DFT results

crystal & symmetry & system & theory & average electron effective mass [m0] \\
\hline
C$_5$FeO$_5$ & C2/c & at 2 GPa & mTASK & 3.74 \\